First-principles data

## CaRuB4 (space group Cmmm)
phonons alone in PBEsol, at 300 K results
electron MFP at room temperature: 8.6 nm

## BaCuSn2 (space group Cmcm)
phonons alone in PBEsol, at 300 K results
electron MFP at room temperature: 6.7 nm

## LaCu2Al3 (space group P6/mmm)
phonons alone in PBEsol, at 300 K results
electron MFP at room temperature: 10.4 nm

## LaTh2 (space group I4/mmm)
phonons alone in PBEsol, at 300 K results
electron MFP at room temperature: 2.6 nm

## NaSr2N (space group P-3m1)
phonons alone in PBEsol, at 300 K results
electron MFP at room temperature: 20.5 nm

## CaNiBN (space group P4/nmm)
phonons alone in PBEsol, at 300 K results
electron MFP at room temperature: 12.4 nm

## LiMg2Pt2 (space group Immm)
phonons alone in PBEsol, at 300 K results
electron MFP at room temperature: 24.3 nm

## HfCu2Si2 (space group I4/mmm)
phonons alone in PBEsol, at 300 K results
electron MFP at room temperature: 12.3 nm

## LaRhN (space group P42/mmc)
phonons alone in PBEsol, at 300 K results
electron MFP at room temperature: 13.4 nm

## K5CdP (space group P-6m2)
phonons alone in PBEsol, at 300 K results
electron MFP at room temperature: 20.7 nm

## PbThTe (space group P4/nmm)
phonons alone in PBEsol, at 300 K results
electron MFP at room temperature: 19.9 nm

## ThRhAl (space group P-62m)
phonons alone in PBEsol, at 300 K results
electron MFP at room temperature: 4.8 nm

## YRuAsO (space group P4/nmm)
phonons alone in PBEsol, at 300 K results
electron MFP at room temperature: 10.7 nm

## Ba2GaSi3 (space group P3m1)
phonons alone in PBEsol, at 300 K results
electron MFP at room temperature: 5.0 nm

## LiAu3 (space group I4/mmm)
phonons alone in PBEsol, at 300 K results
electron MFP at room temperature: 26.1 nm

## ZrZnGa2 (space group P4/mmm)
phonons alone in PBEsol, at 300 K results
electron MFP at room temperature: 19.0 nm